Simulation summary

LAK + Boltzmann transport with a constant mean free path gives delta-Pd2Al3 [P-3m1] (r2SCAN structure) (remark: not checked against measurements) a three-axis-averaged transverse orbital Δρ/ρ(0) at Bℓ = 100 T nm (ℓ the mean free path) of 0.87 %, a three-axis-averaged transverse orbital Δρ/ρ(0) at Bℓ = 1000 T nm (ℓ the mean free path) of 25 %, a longitudinal orbital MR (three-axis average, field × mean free path = 100 T nm) of 0.36 % and a longitudinal orbital MR (three-axis average, field × mean free path = 1000 T nm) of 7.0 %. r²SCAN gives an O vacancy in amorphous Ga-Zn oxide (Ga:Zn = 1:1) (Fermi level at the conduction band minimum, against ½O2) (remark: a learned potential made the glass; not checked against measurements) a sample-to-sample standard deviation of E_form at the most favourable site, charge state +2 of 0.26 eV and a sample-to-sample standard deviation of E_form at the most favourable site, charge state 0 of 0.08 eV. r²SCAN+rVV10//rev-vdW-DF2 gives atomic F adsorbed on Rh(111) precovered with 23.8 B per nm² (1.01 nm² cell) (remark: the same calculation in rev-vdW-DF2 missed its lab check on clean surfaces; the surface itself rearranges; the layer has a lower arrangement that the search missed; the slab's lower magnetic state isn't used) an E_ads (negative if bound) of -5.96 eV and a ΔΔE_ads vs. clean surface (positive = weaker binding) of -2.21 eV. r²SCAN on r²SCAN+rVV10 geometries gives one H2O molecule in Si27C18O45H54 supercell representing low-k OSG (SiCOH) with 2 terminal methyls per 3 Si (remark: not checked against measurements; the glass is a bond-switching model; in some cells a lower path may be missing, or the top is approximate, as no saddle converged) a median permeation barrier over 5 cells (highest point on the lowest-barrier path through the glass, relative to the free gas) of -0.01 eV and an energy barrier for diffusion along the easiest path through the glass (highest point minus lowest-energy site, median of 5 supercells) of 0.32 eV. r²SCAN on r²SCAN+rVV10 geometries predicts that a surface Ni atom (bonded to 6 Al and 4 Ni, and to C of the adsorbate; 0.1 Å below the adsorbate-free surface's top heavy atom; one of 2 alike) beside reacted hexafluorobutadiene (split into 2 × F (on Al) and C4F4 (on Al and Ni)) on clean NiAl(110) (coverage 1.08 per nm²) (remark: other products may be lower) has a Q_Bader of Ni (ground state) of -1.25 e, a final-state Bader charge of Ni, including the core-hole charge of -0.52 e and a CLS_max − CLS_min for Ni 2p3/2 over like atoms (initial state) of 0.21 eV. ωB97M-V//ωB97X-D3(BJ) gives the pre-reactive complex in the gas-phase insertion reaction of TaBr5 with SiH2 to give Ta(SiH2Br)Br4 (singlet) (remark: not checked against measurements) an enthalpy at 298 K with respect to the infinitely separated reactants of -118.3 kJ mol⁻¹. r²SCAN predicts that an O atom (bonded to 1 In and 2 Ga; 3.39 Å from the defect) at an O vacancy (charge 0; the missing O was bonded to 3 In and 1 Zn; nearest metals In at 1.9 Å, In at 2.0 Å, In at 2.4 Å, Zn at 2.7 Å and Ga at 3.6 Å) in amorphous In-Ga-Zn oxide (In:Ga:Zn = 4:1:1) (remark: such values missed their lab check; a learned potential made the glass; it may ionize in a larger cell) has a ¹⁷O C_Q of 4.53 MHz and an electric field gradient asymmetry parameter of 0.64. HISS gives H added to a threefold-coordinated C atom (bonded to three Si) near the 4H-SiC(11-20)–SiO2 interface (0.9 Å into the 4H-SiC from interface 2) (remark: one site in one model; a lower structure may be missing; the same calculation in HSE06 missed its lab check) a passivation reaction energy Er w.r.t. H2 molecules, with the Fermi energy at the centre of the 4H-SiC band gap (negative values exothermic) of -2.07 eV. scalar-relativistic r²SCAN predicts that an isolated neutral B–Pb atom pair (lowest electronic state found, positive if the Pb end is positive) has a dipole moment at a separation of 1.8 Å of 1.11 D and a dipole moment at a separation of 2 Å of 1.43 D. RPBE on r²SCAN geometries gives Be replacing Ru at the peak of the γ-surface path for a 1/3[-12-10] displacement on (10-10) in hexagonal ruthenium metal [P63/mmc, No. 194] (remark: not checked against measurements) a segregation energy at the site closest to the fault plane (negative = bound) of -0.165 eV and a segregation energy at the lowest-energy site near the fault (negative = bound) of -0.541 eV. r²SCAN+rVV10 predicts that a surface Hf atom (bonded to 6 O, and to F of the adsorbate; 0.8 Å below the adsorbate-free surface's top heavy atom) beside the adsorbed product of the step MoF6 → MoF5* + F* on pristine monoclinic HfO2(-111) (coverage 0.76 per nm²) (remark: the product may have lower forms) has a smallest bond length d(Hf–O) of 1.95 Å, a longest Hf–O bond length of 2.33 Å and an interatomic distance of the Hf-F bond (substrate to adsorbate) of 2.35 Å. B3LYP-D4/C-PCM with no outer waters predicts that [Ni(C2O4)2(H2O)2]²⁻(aq) (octahedral, triplet, ligand bound by 4 carboxyl O; ligand, in any protonation state: oxalate) has a d(O–H) of the most positively charged hydrogen of 0.971 Å, a vibrational zero-point energy of 264.6 kJ mol⁻¹ and a coordination number of Ni of 6.